r2SCAN predicts that Ra2ThTiO6 (Fm-3m, cubic) has a first-neighbor distance r(Ti–O) of 2.00 Å, a first-neighbor distance r(Th–O) of 2.31 Å and a first-neighbor distance r(Ra–O) of 3.04 Å.
r2SCAN predicts that TiNb2As (I-4, tetragonal) has a first-neighbor distance r(Ti–As) of 2.59 Å and a first-neighbor distance r(Nb–As) of 2.60 Å.
r2SCAN gives Co3In4 (R-3m, rhombohedral) a first-neighbor distance r(Co–In) of 2.66 Å.
r2SCAN gives Nb2SnB (P6_3/mmc, hexagonal) a first-neighbor distance r(Nb–B) of 2.26 Å and a first-neighbor distance r(Nb–Sn) of 2.97 Å.